r2SCAN meta-GGA gives cleavage fracture on a (111) plane decorated with Mn_Cu substitutional defects in copper (Cu) [Fm-3m, No. 225] (4.52 Mn per nm² or 1 per 4 primitive cells of the plane, neutral cell, cut between atomic planes 2.06 Å apart) a rigid decohesion energy at an opening of 0.25 Å of 0.268 J/m², a rigid decohesion energy at an opening of 0.45 Å of 0.673 J/m², a rigid decohesion energy at an opening of 0.49 Å of 0.758 J/m², a rigid decohesion energy at an opening of 0.65 Å of 1.096 J/m², a rigid decohesion energy at an opening of 0.9 Å of 1.571 J/m² and a rigid decohesion energy at an opening of 1.4 Å of 2.254 J/m².
r2SCAN meta-GGA predicts that cleavage along the (100) plane of magnesium oxide (MgO) [Fm-3m, No. 225] (cut between atomic planes 2.10 Å apart, with Mg and O outermost on both sides) has a rigid decohesion energy at an opening of 1.05 Å of 1.587 J/m², a rigid decohesion energy at an opening of 1.4 Å of 1.863 J/m², a rigid decohesion energy at an opening of 1.9 Å of 2.073 J/m², a rigid decohesion energy at an opening of 2.6 Å of 2.193 J/m², a rigid decohesion energy at an opening of 3.6 Å of 2.240 J/m² and an unrelaxed W_sep at large separation of 2.250 J/m².
r2SCAN meta-GGA gives cleavage along the (110) plane of scandium trialuminide (Al3Sc) [Pm-3m, No. 221] (L12 structure, cut between atomic planes 1.44 Å apart, with Al and Sc outermost on one side and Al on the other) a rigid decohesion energy at an opening of 1.4 Å of 2.152 J/m², a rigid decohesion energy at an opening of 1.9 Å of 2.612 J/m², a rigid decohesion energy at an opening of 2.6 Å of 2.968 J/m², a rigid decohesion energy at an opening of 3.6 Å of 3.179 J/m² and an unrelaxed W_sep at large separation of 3.271 J/m².
r2SCAN meta-GGA predicts that cleavage along the (100) plane of purple plague (AuAl2) [Fm-3m, No. 225] (fluorite-type structure, cut between atomic planes 1.50 Å apart, with Al outermost on one side and Au on the other) has a rigid decohesion energy at an opening of 1.05 Å of 1.630 J/m², a rigid decohesion energy at an opening of 1.4 Å of 2.216 J/m², a rigid decohesion energy at an opening of 1.9 Å of 2.809 J/m², a rigid decohesion energy at an opening of 2.6 Å of 3.208 J/m², a rigid decohesion energy at an opening of 3.6 Å of 3.396 J/m² and an unrelaxed W_sep at large separation of 3.449 J/m².
r2SCAN meta-GGA predicts that cleavage through a sheet of interstitial H in the (10-10) plane of Si3N4 [P63/m] (β-Si3N4-type structure, 4.53 H per nm² or 1 per primitive cell of the plane, neutral cell, cut between atomic planes 1.24 Å apart, with Si outermost on both sides) has a rigid decohesion energy at an opening of 2.2 Å of 5.234 J/m² and an unrelaxed W_sep at large separation of 5.401 J/m².
r2SCAN meta-GGA predicts that cleavage along the (11-20) plane of beryllium (Be) [P63/mmc, No. 194] (cut between atomic planes 1.13 Å apart) has a rigid decohesion energy at an opening of 0.15 Å of 0.156 J/m², a rigid decohesion energy at an opening of 0.3 Å of 0.532 J/m², a rigid decohesion energy at an opening of 0.45 Å of 1.021 J/m², a rigid decohesion energy at an opening of 0.54 Å of 1.336 J/m², a rigid decohesion energy at an opening of 0.6 Å of 1.547 J/m² and a rigid decohesion energy at an opening of 0.8 Å of 2.218 J/m².
r2SCAN meta-GGA predicts that cleavage fracture on a (111) plane decorated with As_Si substitutional defects in silicon (Si) [Fd-3m, No. 227] (1.95 As per nm² or 1 per 4 primitive cells of the plane, neutral cell, cut between atomic planes 2.36 Å apart) has a rigid decohesion energy at an opening of 2.2 Å of 2.565 J/m² and an unrelaxed W_sep at large separation of 2.685 J/m².
r2SCAN meta-GGA predicts that cleavage along the (110) plane of niobium carbide (NbC) [Fm-3m, No. 225] (cut between atomic planes 1.58 Å apart, with Nb and C outermost on both sides) (remark: r2SCAN probably overstates the clean faces' magnetism) has a rigid decohesion energy at an opening of 1.4 Å of 5.168 J/m², a rigid decohesion energy at an opening of 1.9 Å of 6.169 J/m², a rigid decohesion energy at an opening of 2.6 Å of 6.863 J/m², a rigid decohesion energy at an opening of 3.6 Å of 7.226 J/m² and an unrelaxed W_sep at large separation of 7.355 J/m².
r2SCAN meta-GGA predicts that cleavage fracture along a (111) sheet of He_i defects in aluminum (Al) [Fm-3m, No. 225] (3.63 He per nm² or 1 per 4 primitive cells of the plane, neutral cell, cut between atomic planes 2.30 Å apart) (remark: the guests by themselves already part the crystal) has a rigid decohesion energy at an opening of 0.25 Å of 0.037 J/m², a rigid decohesion energy at an opening of 0.45 Å of 0.090 J/m², a rigid decohesion energy at an opening of 0.65 Å of 0.153 J/m², a rigid decohesion energy at an opening of 0.72 Å of 0.175 J/m², a rigid decohesion energy at an opening of 0.9 Å of 0.233 J/m² and a rigid decohesion energy at an opening of 1.4 Å of 0.370 J/m².
r2SCAN meta-GGA gives cleavage fracture along a (111) sheet of H_i defects in germanium (Ge) [Fd-3m, No. 227] (3.58 H per nm² or 1 per 2 primitive cells of the plane, neutral cell, cut between atomic planes 2.46 Å apart) a rigid decohesion energy at an opening of 0.25 Å of 0.120 J/m², a rigid decohesion energy at an opening of 0.45 Å of 0.299 J/m², a rigid decohesion energy at an opening of 0.65 Å of 0.485 J/m², a rigid decohesion energy at an opening of 0.9 Å of 0.692 J/m², a rigid decohesion energy at an opening of 1.4 Å of 0.994 J/m² and a rigid decohesion energy at an opening of 2.2 Å of 1.201 J/m².
r2SCAN meta-GGA predicts that cleavage along the (210) plane of ruthenium aluminide (RuAl) [Pm-3m, No. 221] (cut between atomic planes 0.67 Å apart, with Ru outermost on one side and Al on the other) (remark: r2SCAN probably overstates the clean faces' magnetism) has a rigid decohesion energy at an opening of 1.4 Å of 3.893 J/m², a rigid decohesion energy at an opening of 1.9 Å of 4.711 J/m², a rigid decohesion energy at an opening of 2.6 Å of 5.301 J/m², a rigid decohesion energy at an opening of 3.6 Å of 5.608 J/m² and an unrelaxed W_sep at large separation of 5.708 J/m².
r2SCAN meta-GGA gives cleavage on the (311) plane of Ir [Fm-3m] (cut between atomic planes 1.16 Å apart) a rigid decohesion energy at an opening of 1.05 Å of 3.596 J/m², a rigid decohesion energy at an opening of 1.4 Å of 4.628 J/m², a rigid decohesion energy at an opening of 1.9 Å of 5.640 J/m², a rigid decohesion energy at an opening of 2.6 Å of 6.337 J/m², a rigid decohesion energy at an opening of 3.6 Å of 6.656 J/m² and an unrelaxed W_sep at large separation of 6.747 J/m².
r2SCAN meta-GGA gives cleavage fracture on a (111) plane decorated with Ge_Ag substitutional defects in silver (Ag) [Fm-3m, No. 225] (3.42 Ge per nm² or 1 per 4 primitive cells of the plane, neutral cell, cut between atomic planes 2.37 Å apart) a rigid decohesion energy at an opening of 0.25 Å of 0.139 J/m², a rigid decohesion energy at an opening of 0.45 Å of 0.345 J/m², a rigid decohesion energy at an opening of 0.5 Å of 0.400 J/m², a rigid decohesion energy at an opening of 0.65 Å of 0.564 J/m², a rigid decohesion energy at an opening of 0.9 Å of 0.814 J/m² and a rigid decohesion energy at an opening of 1.4 Å of 1.189 J/m².
r2SCAN meta-GGA predicts that cleavage on the (0001) plane of Al2O3 [R-3c] (corundum-type structure, cut between atomic planes 0.48 Å apart, with Al outermost on both sides) has a rigid decohesion energy at an opening of 0.15 Å of 0.248 J/m², a rigid decohesion energy at an opening of 0.3 Å of 0.843 J/m², a rigid decohesion energy at an opening of 0.45 Å of 1.611 J/m², a rigid decohesion energy at an opening of 0.54 Å of 2.104 J/m², a rigid decohesion energy at an opening of 0.6 Å of 2.433 J/m² and a rigid decohesion energy at an opening of 0.8 Å of 3.492 J/m².
DFT (PBEsol) predicts that cleavage along the (0001) plane of cobalt (Co) [P63/mmc, No. 194] (cut between atomic planes 1.98 Å apart) has a rigid decohesion energy at an opening of 0.15 Å of 0.180 J/m², a rigid decohesion energy at an opening of 0.3 Å of 0.588 J/m², a rigid decohesion energy at an opening of 0.45 Å of 1.100 J/m², a rigid decohesion energy at an opening of 0.54 Å of 1.427 J/m², a rigid decohesion energy at an opening of 0.6 Å of 1.645 J/m² and a rigid decohesion energy at an opening of 0.8 Å of 2.342 J/m².
r2SCAN meta-GGA gives cleavage fracture on a (111) plane decorated with Mg_Rh substitutional defects in rhodium (Rh) [Fm-3m, No. 225] (4.0 Mg per nm² or 1 per 4 primitive cells of the plane, neutral cell, cut between atomic planes 2.19 Å apart) a rigid decohesion energy at an opening of 2.2 Å of 4.085 J/m² and an unrelaxed W_sep at large separation of 4.423 J/m².
r2SCAN meta-GGA gives cleavage fracture along a (110) sheet of H_i defects in indium phosphide (InP) [F-43m, No. 216] (4.05 H per nm² or 1 per primitive cell of the plane, neutral cell, cut between atomic planes 2.09 Å apart, with In and P outermost on both sides) a rigid decohesion energy at an opening of 0.25 Å of 0.131 J/m², a rigid decohesion energy at an opening of 0.45 Å of 0.338 J/m², a rigid decohesion energy at an opening of 0.55 Å of 0.453 J/m², a rigid decohesion energy at an opening of 0.65 Å of 0.568 J/m², a rigid decohesion energy at an opening of 0.9 Å of 0.835 J/m² and a rigid decohesion energy at an opening of 1.4 Å of 1.225 J/m².
r2SCAN meta-GGA predicts that cleavage along the (001) plane of titanium aluminide (TiAl) [P4/mmm, No. 123] (L10 structure, cut between atomic planes 2.03 Å apart, with Ti outermost on one side and Al on the other) (remark: r2SCAN probably overstates the clean faces' magnetism) has a rigid decohesion energy at an opening of 1.4 Å of 2.734 J/m², a rigid decohesion energy at an opening of 1.9 Å of 3.565 J/m², a rigid decohesion energy at an opening of 2.6 Å of 4.228 J/m², a rigid decohesion energy at an opening of 3.6 Å of 4.518 J/m² and an unrelaxed W_sep at large separation of 4.599 J/m².
r2SCAN meta-GGA predicts that cleavage along the (310) plane of molybdenum (Mo) [Im-3m, No. 229] (cut between atomic planes 1.00 Å apart) (remark: r2SCAN probably overstates the clean faces' magnetism) has a rigid decohesion energy at an opening of 0.15 Å of 0.170 J/m², a rigid decohesion energy at an opening of 0.3 Å of 0.588 J/m², a rigid decohesion energy at an opening of 0.45 Å of 1.141 J/m², a rigid decohesion energy at an opening of 0.6 Å of 1.749 J/m², a rigid decohesion energy at an opening of 0.8 Å of 2.567 J/m² and a rigid decohesion energy at an opening of 1.05 Å of 3.508 J/m².
r2SCAN meta-GGA gives cleavage along the (11-22) plane of tantalum nitride (TaN) [P-6m2, No. 187] (WC-type structure, cut between atomic planes 1.03 Å apart, with Ta and N outermost on both sides) a rigid decohesion energy at an opening of 0.15 Å of 0.293 J/m², a rigid decohesion energy at an opening of 0.3 Å of 0.976 J/m², a rigid decohesion energy at an opening of 0.45 Å of 1.833 J/m², a rigid decohesion energy at an opening of 0.51 Å of 2.192 J/m², a rigid decohesion energy at an opening of 0.6 Å of 2.729 J/m² and a rigid decohesion energy at an opening of 0.8 Å of 3.849 J/m².
r2SCAN meta-GGA gives cleavage on the (110) plane of PbS [Fm-3m] (cut between atomic planes 2.11 Å apart, with Pb and S outermost on both sides) a rigid decohesion energy at an opening of 1.05 Å of 0.632 J/m², a rigid decohesion energy at an opening of 1.4 Å of 0.829 J/m², a rigid decohesion energy at an opening of 1.9 Å of 1.018 J/m², a rigid decohesion energy at an opening of 2.6 Å of 1.158 J/m², a rigid decohesion energy at an opening of 3.6 Å of 1.231 J/m² and an unrelaxed W_sep at large separation of 1.263 J/m².
r2SCAN meta-GGA predicts that cleavage on the (100) plane of FeAl [Pm-3m] (cut between atomic planes 1.42 Å apart, with Fe outermost on one side and Al on the other) (remark: a lower, probably false magnetic state was set aside) has a rigid decohesion energy at an opening of 0.15 Å of 0.138 J/m², a rigid decohesion energy at an opening of 0.3 Å of 0.484 J/m², a rigid decohesion energy at an opening of 0.45 Å of 0.963 J/m², a rigid decohesion energy at an opening of 0.6 Å of 1.512 J/m², a rigid decohesion energy at an opening of 0.7 Å of 1.888 J/m² and a rigid decohesion energy at an opening of 0.8 Å of 2.266 J/m².
r2SCAN meta-GGA predicts that cleavage along the (101) plane of magnesium fluoride (MgF2) [P42/mnm, No. 136] (rutile-type structure, cut between atomic planes 1.00 Å apart, with F outermost on both sides) has a rigid decohesion energy at an opening of 1.05 Å of 1.455 J/m², a rigid decohesion energy at an opening of 1.4 Å of 1.734 J/m², a rigid decohesion energy at an opening of 1.9 Å of 1.953 J/m², a rigid decohesion energy at an opening of 2.6 Å of 2.079 J/m², a rigid decohesion energy at an opening of 3.6 Å of 2.131 J/m² and an unrelaxed W_sep at large separation of 2.148 J/m².
r2SCAN meta-GGA predicts that cleavage on the (10-10) plane of ZnO [P63mc] (wurtzite structure, cut between atomic planes 1.87 Å apart, with Zn and O outermost on both sides) has a rigid decohesion energy at an opening of 1.4 Å of 2.324 J/m², a rigid decohesion energy at an opening of 1.9 Å of 2.634 J/m², a rigid decohesion energy at an opening of 2.6 Å of 2.821 J/m², a rigid decohesion energy at an opening of 3.6 Å of 2.898 J/m² and an unrelaxed W_sep at large separation of 2.918 J/m².
DFT (PBEsol) gives cleavage through a sheet of Pd on Fe sites in the (110) plane of Fe [Im-3m] (4.55 Pd per nm² or 1 per 4 primitive cells of the plane, neutral cell, cut between atomic planes 1.97 Å apart) a rigid decohesion energy at an opening of 2.2 Å of 4.711 J/m² and an unrelaxed W_sep at large separation of 5.139 J/m².
r2SCAN meta-GGA predicts that cleavage on the (311) plane of CaF2 [Fm-3m] (fluorite-type structure, a corrugated cut whose sides interlock by 0.82 Å, with F outermost on both sides) (remark: this cut was chosen for its relaxed work, and a flat one may break fewer bonds) has a rigid decohesion energy at an opening of 0.15 Å of 0.070 J/m², a rigid decohesion energy at an opening of 0.3 Å of 0.233 J/m², a rigid decohesion energy at an opening of 0.45 Å of 0.440 J/m², a rigid decohesion energy at an opening of 0.53 Å of 0.558 J/m², a rigid decohesion energy at an opening of 0.6 Å of 0.661 J/m² and a rigid decohesion energy at an opening of 0.8 Å of 0.947 J/m².
r2SCAN meta-GGA predicts that cleavage fracture on a (0001) plane decorated with Mg_Ru substitutional defects in ruthenium (Ru) [P63/mmc, No. 194] (3.95 Mg per nm² or 1 per 4 primitive cells of the plane, neutral cell, cut between atomic planes 2.13 Å apart) has a rigid decohesion energy at an opening of 2.2 Å of 4.706 J/m² and an unrelaxed W_sep at large separation of 5.174 J/m².
r2SCAN meta-GGA gives cleavage along the (110) plane of niobium (Nb) [Im-3m, No. 229] (cut between atomic planes 2.34 Å apart) a rigid decohesion energy at an opening of 0.15 Å of 0.069 J/m², a rigid decohesion energy at an opening of 0.3 Å of 0.266 J/m², a rigid decohesion energy at an opening of 0.45 Å of 0.560 J/m², a rigid decohesion energy at an opening of 0.6 Å of 0.912 J/m², a rigid decohesion energy at an opening of 0.8 Å of 1.417 J/m² and a rigid decohesion energy at an opening of 1.05 Å of 2.035 J/m².
r2SCAN meta-GGA predicts that cleavage fracture on a (10-10) plane decorated with Mg_Al substitutional defects in aluminum nitride (AlN) [P63mc, No. 186] (wurtzite structure, 1.62 Mg per nm² or 1 per 4 primitive cells of the plane, neutral cell, cut between atomic planes 1.79 Å apart, with Al and N outermost on both sides) has a rigid decohesion energy at an opening of 0.25 Å of 0.539 J/m², a rigid decohesion energy at an opening of 0.45 Å of 1.329 J/m², a rigid decohesion energy at an opening of 0.65 Å of 2.141 J/m², a rigid decohesion energy at an opening of 0.9 Å of 3.036 J/m², a rigid decohesion energy at an opening of 1.4 Å of 4.266 J/m² and a rigid decohesion energy at an opening of 2.2 Å of 5.121 J/m².
r2SCAN meta-GGA gives cleavage along the (111) plane of zinc sulfide (ZnS) [F-43m, No. 216] (cut between atomic planes 2.34 Å apart, with Zn outermost on one side and S on the other) a rigid decohesion energy at an opening of 1.4 Å of 1.951 J/m², a rigid decohesion energy at an opening of 1.9 Å of 2.433 J/m², a rigid decohesion energy at an opening of 2.6 Å of 2.789 J/m² and a rigid decohesion energy at an opening of 3.6 Å of 3.005 J/m².
r2SCAN meta-GGA predicts that cleavage fracture along a (0001) sheet of H_i defects in silicon carbide (SiC) [P63mc, No. 186] (4H polytype, 12.2 H per nm² or 1 per primitive cell of the plane, neutral cell, cut between atomic planes 1.89 Å apart, with Si outermost on one side and C on the other) (remark: the guests by themselves already part the crystal) has a rigid decohesion energy at an opening of 0.25 Å of 0.007 J/m², a rigid decohesion energy at an opening of 0.45 Å of 0.016 J/m², a rigid decohesion energy at an opening of 0.65 Å of 0.026 J/m², a rigid decohesion energy at an opening of 0.9 Å of 0.038 J/m², a rigid decohesion energy at an opening of 1.4 Å of 0.058 J/m² and a rigid decohesion energy at an opening of 2.2 Å of 0.079 J/m².
r2SCAN meta-GGA predicts that cleavage fracture on a (111) plane decorated with Ru_Pt substitutional defects in platinum (Pt) [Fm-3m, No. 225] (3.72 Ru per nm² or 1 per 4 primitive cells of the plane, neutral cell, cut between atomic planes 2.27 Å apart) (remark: a lower, probably false magnetic state was set aside) has a rigid decohesion energy at an opening of 0.25 Å of 0.367 J/m², a rigid decohesion energy at an opening of 0.45 Å of 0.938 J/m², a rigid decohesion energy at an opening of 0.65 Å of 1.528 J/m², a rigid decohesion energy at an opening of 0.9 Å of 2.163 J/m², a rigid decohesion energy at an opening of 1.4 Å of 3.001 J/m² and a rigid decohesion energy at an opening of 2.2 Å of 3.556 J/m².